Simulation summary

With LDA, we obtain for hafnium iron silicide (Hf₃Fe₂Si₃) in Cmcm, no. 63 an E_f of -0.8 eV per atom.
With HSE, we obtain for Cu₂ZnSiSe₂S₂ in Pc, no. 7 an E_f of -0.6 eV per atom.
Calculations on scandium germanide (Sc₂Ge) in Pnma, no. 62 with r²SCAN yield an E_f of -0.7 eV per atom.
Calculations on intermetallic Zr₃Zn in I4/mmm, no. 139 with GGA-PBEsol yield an E_f of -0.1 eV per atom.
Calculations on barium aluminum germanide (BaAl₂Ge₂) in Pnma, no. 62 with r²SCAN yield an E_f of -0.5 eV per atom.
Calculations on Mg₇CdIn₈Se₁₆S₄ in P3m1, no. 156 with HSE06+D3 yield an E_f of -1.0 eV per atom.
With r2SCAN+rVV10, we obtain for potassium copper chloride (K₂CuCl₅) in Pnma, no. 62 an E_f of -1.5 eV per atom.
With HSE, we obtain for lutetium tantalum oxide (LuTa₃O₉) in P2₁/m, no. 11 an E_f of -3.1 eV per atom.